Calculated properties

r2SCAN run on a-InGaZnO (In:Ga:Zn = 1:4:1), O atom (bonded to 1 In and 2 Ga; 2.95 Å from the defect) at an O vacancy holding one H (charge -1; as H on metal; the missing O was bonded to 1 In, 1 Ga and 1 Zn; nearest metals Ga at 1.5 Å, In at 1.8 Å, Zn at 2.3 Å, In at 3.4 Å and Ga at 3.6 Å) (remark: not checked against measurements; a learned potential made the glass; metals trap two of the electrons, and in HSE06 such forms are almost never as stable as charge +1; without the cell's charged background, about 0.2 eV higher per unit of positive charge; with the core hole its sign may differ) finished: initial-state O 1s binding-energy shift (relative to its element's mean in the defect-free film) = -0.22 eV, initial-state O 1s binding-energy shift (relative to the same atom without the defect) = -0.25 eV
r2SCAN run on amorphous In-Zn oxide (In:Zn = 1:2), O atom (bonded to 3 In; 2.98 Å from the defect) at an O vacancy holding one H (charge +1; as H on metal; the missing O was bonded to 2 In and 2 Zn; nearest metals Zn at 1.9 Å, In at 2.3 Å, Zn at 2.6 Å, In at 2.7 Å and Zn at 3.1 Å) (remark: not checked against measurements; a learned potential made the glass; without the cell's charged background, about 0.2 eV higher per unit of positive charge; with the core hole its sign may differ) finished: initial-state O 1s binding-energy shift (relative to its element's mean in the defect-free film) = -0.39 eV, initial-state O 1s binding-energy shift (relative to the same atom without the defect) = 0.09 eV
r2SCAN run on amorphous-phase In2O3, O atom (bonded to 4 In; 3.32 Å from the defect) at interstitial H (charge +1; as a hydroxyl; nearest metals In at 2.6 Å, In at 2.6 Å, In at 2.6 Å, In at 2.7 Å and In at 2.8 Å) (remark: not checked against measurements; a learned potential made the glass; without the cell's charged background, about 0.2 eV higher per unit of positive charge; with the core hole its sign may differ) finished: initial-state O 1s binding-energy shift (relative to its element's mean in the defect-free film) = 0.44 eV, initial-state O 1s binding-energy shift (relative to the same atom without the defect) = 0.33 eV
r2SCAN run on a-InGaZnO (In:Ga:Zn = 4:2:3), O atom (bonded to 1 In, 1 Ga and 1 Zn; to 1 In, 2 Ga and 1 Zn without the defect; 2.73 Å from the defect) at an O vacancy holding two H (charge 0; as two H on metals; the missing O was bonded to 1 In, 1 Ga and 2 Zn; nearest metals Ga at 1.6 Å, Zn at 1.9 Å, In at 2.5 Å, Zn at 2.7 Å and Zn at 3.4 Å) (remark: not checked against measurements; a learned potential made the glass; with the core hole its sign may differ) finished: initial-state O 1s binding-energy shift (relative to its element's mean in the defect-free film) = -0.49 eV, initial-state O 1s binding-energy shift (relative to the same atom without the defect) = -0.50 eV
r2SCAN run on a-InGaZnO (In:Ga:Zn = 1:3:6), O atom (bonded to 1 Ga and 3 Zn; 3.19 Å from the defect) at an O vacancy (charge +2; the missing O was bonded to 1 Ga and 2 Zn; nearest metals Zn at 1.8 Å, Ga at 2.4 Å, Zn at 2.5 Å, Zn at 2.7 Å and Ga at 2.8 Å) (remark: not checked against measurements; a learned potential made the glass; includes a lasting rearrangement of the glass; without the cell's charged background, about 0.2 eV higher per unit of positive charge; with the core hole its sign may differ) finished: initial-state O 1s binding-energy shift (relative to its element's mean in the defect-free film) = 0.34 eV, initial-state O 1s binding-energy shift (relative to the same atom without the defect) = 0.05 eV
r2SCAN run on amorphous ternary oxide containing indium and gallium in a mole ratio of 1 to 5, O atom (bonded to 3 Ga; 2.90 Å from the defect) at an O vacancy (charge 0; the missing O was bonded to 4 Ga; nearest metals Ga at 1.5 Å, Ga at 2.0 Å, Ga at 2.3 Å, Ga at 2.4 Å and Ga at 3.3 Å) (remark: not checked against measurements; a learned potential made the glass; with the core hole its sign may differ) finished: initial-state O 1s binding-energy shift (relative to its element's mean in the defect-free film) = -0.06 eV, initial-state O 1s binding-energy shift (relative to the same atom without the defect) = 0.17 eV
r2SCAN run on amorphous ternary oxide containing indium and gallium in a mole ratio of 2 to 1, O atom (bonded to 4 In; 3.98 Å from the defect) at an O vacancy holding one H (charge +1; as H on metal; the missing O was bonded to 3 In and 1 Ga; nearest metals In at 2.2 Å, In at 2.2 Å, In at 2.2 Å, Ga at 2.3 Å and Ga at 4.0 Å) (remark: not checked against measurements; a learned potential made the glass; without the cell's charged background, about 0.2 eV higher per unit of positive charge; with the core hole its sign may differ) finished: initial-state O 1s binding-energy shift (relative to its element's mean in the defect-free film) = 0.02 eV, initial-state O 1s binding-energy shift (relative to the same atom without the defect) = 0.10 eV
r2SCAN run on a-InGaZnO (In:Ga:Zn = 2:3:1), O atom (bonded to 2 Ga and 1 Zn; 3.38 Å from the defect) at interstitial H (charge +1; as a hydroxyl; nearest metals Ga at 2.3 Å, In at 2.6 Å, In at 2.7 Å, In at 2.9 Å and In at 2.9 Å) (remark: not checked against measurements; a learned potential made the glass; without the cell's charged background, about 0.2 eV higher per unit of positive charge; with the core hole its sign may differ) finished: initial-state O 1s binding-energy shift (relative to its element's mean in the defect-free film) = 0.05 eV, initial-state O 1s binding-energy shift (relative to the same atom without the defect) = 0.09 eV
r2SCAN run on amorphous Ga-Zn oxide (Ga:Zn = 1:2), O atom (bonded to 1 Ga and 3 Zn; 3.50 Å from the defect) at an O vacancy holding two H (charge +2; as one H on metal and a hydroxyl; the missing O was bonded to 1 Ga and 3 Zn; nearest metals Ga at 1.7 Å, Zn at 2.3 Å, Zn at 2.8 Å, Zn at 3.0 Å and Zn at 3.4 Å) (remark: not checked against measurements; a learned potential made the glass; without the cell's charged background, about 0.2 eV higher per unit of positive charge; with the core hole its sign may differ) finished: initial-state O 1s binding-energy shift (relative to its element's mean in the defect-free film) = 0.38 eV, initial-state O 1s binding-energy shift (relative to the same atom without the defect) = 0.12 eV
r2SCAN run on amorphous ternary oxide containing indium and zinc in a mole ratio of 5 to 1, O atom (bonded to 3 In; 3.48 Å from the defect) at interstitial H (charge +1; as a hydroxyl; nearest metals In at 2.5 Å, In at 2.6 Å, In at 2.7 Å, In at 2.8 Å and Zn at 2.9 Å) (remark: not checked against measurements; a learned potential made the glass; without the cell's charged background, about 0.2 eV higher per unit of positive charge; with the core hole its sign may differ) finished: initial-state O 1s binding-energy shift (relative to its element's mean in the defect-free film) = 0.21 eV, initial-state O 1s binding-energy shift (relative to the same atom without the defect) = 0.08 eV
r2SCAN run on amorphous ternary oxide containing gallium and zinc in a mole ratio of 1 to 1, O atom (neighbours Zn at 1.93 Å (which has 4 O), Ga at 1.94 Å (4 O), Ga at 1.96 Å (5 O); 3.5 Å from the defect) at interstitial H (charge -1; as H on metal; nearest metals Ga at 1.5 Å, Zn at 2.1 Å, Ga at 2.7 Å, Zn at 2.9 Å and Ga at 3.1 Å) (remark: not checked against measurements; a learned potential made the glass; usually not the lowest form at this charge; without the cell's charged background, about 0.2 eV higher per unit of positive charge; with the core hole its sign may differ) finished: initial-state O 1s binding-energy shift (relative to its element's mean in the defect-free film) = -0.67 eV, initial-state O 1s binding-energy shift (relative to the same atom without the defect) = -0.82 eV
r2SCAN run on a-InGaZnO (In:Ga:Zn = 5:1:3), O atom (bonded to 1 In, 1 Ga and 1 Zn; 3.88 Å from the defect) at interstitial H (charge +1; as a hydroxyl; nearest metals Zn at 2.6 Å, In at 2.6 Å, In at 2.7 Å, In at 2.7 Å and In at 2.8 Å) (remark: not checked against measurements; a learned potential made the glass; without the cell's charged background, about 0.2 eV higher per unit of positive charge; with the core hole its sign may differ) finished: initial-state O 1s binding-energy shift (relative to its element's mean in the defect-free film) = -0.69 eV, initial-state O 1s binding-energy shift (relative to the same atom without the defect) = -0.01 eV
r2SCAN run on amorphous ternary oxide containing gallium and zinc in a mole ratio of 2 to 1, O atom (bonded to 2 Ga and 1 Zn; 3.06 Å from the defect) at an O vacancy with one H 3.5 Å away (charge -1; as H on metal; the missing O was bonded to 2 Ga and 1 Zn; the metals nearest to the vacant site are Ga at 1.3 Å, Ga at 1.8 Å, Zn at 2.1 Å, Ga at 3.2 Å and Ga at 3.5 Å) (remark: not checked against measurements; a learned potential made the glass; metals trap two of the electrons; without the cell's charged background, about 0.2 eV higher per unit of positive charge; with the core hole its sign may differ) finished: initial-state O 1s binding-energy shift (relative to its element's mean in the defect-free film) = 0.17 eV, initial-state O 1s binding-energy shift (relative to the same atom without the defect) = -0.34 eV
r2SCAN run on amorphous InGaZnO4 (cooled at 3 K/ps), O atom (bonded to 2 In and 2 Zn; 2.77 Å from the defect) at interstitial H (charge -1; as H on metal; nearest metals Ga at 1.8 Å, In at 1.9 Å, Ga at 2.6 Å, In at 2.8 Å and Zn at 3.5 Å) (remark: not checked against measurements; a learned potential made the glass; usually not the lowest form at this charge; includes a lasting rearrangement of the glass; without the cell's charged background, about 0.2 eV higher per unit of positive charge; with the core hole its sign may differ) finished: initial-state O 1s binding-energy shift (relative to its element's mean in the defect-free film) = -0.20 eV, initial-state O 1s binding-energy shift (relative to the same atom without the defect) = 0.04 eV
r2SCAN run on amorphous ternary oxide containing indium and gallium in a mole ratio of 1 to 2, O atom (bonded to 2 In and 2 Ga; to 1 In and 2 Ga without the defect; 3.64 Å from the defect) at an O vacancy holding one H (charge -1; as H on metal; the missing O was bonded to 2 In and 1 Ga; nearest metals In at 1.6 Å, Ga at 1.8 Å, In at 2.5 Å, Ga at 3.1 Å and Ga at 3.3 Å) (remark: not checked against measurements; a learned potential made the glass; metals trap two of the electrons, and in HSE06 such forms are almost never as stable as charge +1; without the cell's charged background, about 0.2 eV higher per unit of positive charge; with the core hole its sign may differ) finished: initial-state O 1s binding-energy shift (relative to its element's mean in the defect-free film) = 0.60 eV, initial-state O 1s binding-energy shift (relative to the same atom without the defect) = 0.03 eV
r2SCAN run on a-InGaZnO (In:Ga:Zn = 2:1:2), O atom (of a hydroxyl; neighbours Zn at 1.92 Å (which has 4 O), In at 2.46 Å (4 O), In at 2.59 Å (6 O); H at 0.992 Å; 0.99 Å from the defect) at interstitial H (charge -1; as a hydroxyl; nearest metals Zn at 2.5 Å, In at 2.8 Å, In at 3.0 Å, In at 3.1 Å and Zn at 3.2 Å) (remark: not checked against measurements; a learned potential made the glass; metals trap two of the electrons, and in HSE06 such forms are almost never as stable as charge +1; without the cell's charged background, about 0.2 eV higher per unit of positive charge; with the core hole its sign may differ) finished: initial-state O 1s binding-energy shift (relative to its element's mean in the defect-free film) = 0.01 eV, initial-state O 1s binding-energy shift (relative to the same atom without the defect) = -0.51 eV